Simulation summary

formula & theory & remark & result \\
\hline
CdPSe3 on MoSe2 & r2SCAN+rVV10 with HSE06 band edges & - & conduction band lineup (CdPSe$_3$ measured from MoSe$_2$) -0.035 eV \\
vertical PtS$_2$/PtSe$_2$ heterostructure of monolayers & r2SCAN+rVV10 with HSE06 band edges & - & conduction band lineup (PtS$_2$ measured from PtSe$_2$) -0.110 eV \\
vertical ZrNBr/phosphorene heterostructure of monolayers & r2SCAN+rVV10 with HSE06 band edges & - & conduction band lineup (ZrNBr measured from phosphorene) -0.589 eV \\
vertical PtSSe/Mo$_{0.25}$W$_{0.75}$Te$_2$ heterostructure of monolayers & r2SCAN+rVV10 with HSE06 band edges & - & conduction band lineup (PtSSe measured from Mo$_{0.25}$W$_{0.75}$Te$_2$) -0.262 eV \\
vertical WSi$_2$N$_4$/ZrNCl heterostructure of monolayers & r2SCAN+rVV10 with HSE06 band edges & - & conduction band lineup (WSi$_2$N$_4$ measured from ZrNCl) 1.623 eV \\
PdSe2 on PtS2 & r2SCAN+rVV10 with HSE06 band edges & - & conduction band lineup (PdSe$_2$ measured from PtS$_2$) 0.452 eV \\
vertical Mo$_{0.5}$W$_{0.5}$S$_2$/GeI$_2$ heterostructure of monolayers & r2SCAN+rVV10 with HSE06 band edges & - & conduction band lineup (Mo$_{0.5}$W$_{0.5}$S$_2$ measured from GeI$_2$) -0.411 eV \\
vertical PtSTe/ZrS$_2$ heterostructure of monolayers & r2SCAN+rVV10 with HSE06 band edges & unreliable, as it has next to no gap & conduction band lineup (PtSTe measured from ZrS$_2$) 0.974 eV \\
SnSe on BiOI & r2SCAN+rVV10 with HSE06 band edges & unreliable, as it has next to no gap & conduction band lineup (SnSe measured from BiOI) 1.607 eV \\
CdPSe3 on MoS2 & r2SCAN+rVV10 with HSE06 band edges & - & conduction band lineup (CdPSe$_3$ measured from MoS$_2$) 0.282 eV \\
vertical SbI$_3$/PbFI heterostructure of monolayers & r2SCAN+rVV10 with HSE06 band edges & - & conduction band lineup (SbI$_3$ measured from PbFI) 0.135 eV \\
vertical GaS/WSe$_2$ heterostructure of monolayers & r2SCAN+rVV10 with HSE06 band edges & - & conduction band lineup (GaS measured from WSe$_2$) -0.002 eV \\
vertical ZrSSe/ZrSe$_2$ heterostructure of monolayers & r2SCAN+rVV10 with HSE06 band edges & - & conduction band lineup (ZrSSe measured from ZrSe$_2$) -0.033 eV \\
vertical InSe/BiOBr heterostructure of monolayers & r2SCAN+rVV10 with HSE06 band edges & - & conduction band lineup (InSe measured from BiOBr) 0.774 eV \\
vertical Mo$_{0.5}$W$_{0.5}$Te$_2$/MoSTe heterostructure of monolayers & r2SCAN+rVV10 with HSE06 band edges & - & conduction band lineup (Mo$_{0.5}$W$_{0.5}$Te$_2$ measured from MoSTe) -0.341 eV \\
vertical GeI$_2$/HfNBr heterostructure of monolayers & r2SCAN+rVV10 with HSE06 band edges & - & conduction band lineup (GeI$_2$ measured from HfNBr) 0.441 eV \\
HfSeS on InSe & r2SCAN+rVV10 with HSE06 band edges & - & conduction band lineup (HfSeS measured from InSe) -0.633 eV \\
WTeSe on Mo0.25W0.75Se2 & r2SCAN+rVV10 with HSE06 band edges & - & conduction band lineup (WTeSe measured from Mo$_{0.25}$W$_{0.75}$Se$_2$) -0.293 eV \\
PtTe2 on Mo0.75W0.25S2 & r2SCAN+rVV10 with HSE06 band edges & - & conduction band lineup (PtTe$_2$ measured from Mo$_{0.75}$W$_{0.25}$S$_2$) 0.084 eV \\
MoTe2 on PtSeTe & r2SCAN+rVV10 with HSE06 band edges & - & conduction band lineup (MoTe$_2$ measured from PtSeTe) -0.065 eV \\
vertical MoSe$_2$/TeO$_2$ heterostructure of monolayers & r2SCAN+rVV10 with HSE06 band edges & - & conduction band lineup (MoSe$_2$ measured from TeO$_2$) -0.840 eV \\
Mo0.75W0.25Te2 on MoS2 & r2SCAN+rVV10 with HSE06 band edges & - & conduction band lineup (Mo$_{0.75}$W$_{0.25}$Te$_2$ measured from MoS$_2$) 0.436 eV \\
vertical PdS$_2$/WS$_2$ heterostructure of monolayers & r2SCAN+rVV10 with HSE06 band edges & - & conduction band lineup (PdS$_2$ measured from WS$_2$) -0.190 eV \\
vertical PtTeSe/MoSSe heterostructure of monolayers & r2SCAN+rVV10 with HSE06 band edges & - & conduction band lineup (PtTeSe measured from MoSSe) -0.804 eV \\
vertical PtSeTe/Mo$_{0.25}$W$_{0.75}$Te$_2$ heterostructure of monolayers & r2SCAN+rVV10 with HSE06 band edges & - & conduction band lineup (PtSeTe measured from Mo$_{0.25}$W$_{0.75}$Te$_2$) -0.026 eV \\
MoTeS on PtTeS & r2SCAN+rVV10 with HSE06 band edges & - & conduction band lineup (MoTeS measured from PtTeS) 0.432 eV \\
Mo0.25W0.75Se2 on MoSeS & r2SCAN+rVV10 with HSE06 band edges & - & conduction band lineup (Mo$_{0.25}$W$_{0.75}$Se$_2$ measured from MoSeS) 0.731 eV \\
vertical MoS$_2$/MoO$_3$ heterostructure of monolayers & r2SCAN+rVV10 with HSE06 band edges & unreliable, as it has next to no gap & conduction band lineup (MoS$_2$ measured from MoO$_3$) 1.502 eV \\
vertical WTe$_2$/WTeS heterostructure of monolayers & r2SCAN+rVV10 with HSE06 band edges & - & conduction band lineup (WTe$_2$ measured from WTeS) 0.712 eV \\
MoTeS on MoSSe & r2SCAN+rVV10 with HSE06 band edges & - & conduction band lineup (MoTeS measured from MoSSe) -1.039 eV \\
vertical MoSSe/PtTeS heterostructure of monolayers & r2SCAN+rVV10 with HSE06 band edges & - & conduction band lineup (MoSSe measured from PtTeS) 1.447 eV \\
vertical SnS/SnS$_2$ heterostructure of monolayers & r2SCAN+rVV10 with HSE06 band edges & unreliable, as it has next to no gap & conduction band lineup (SnS measured from SnS$_2$) 1.686 eV \\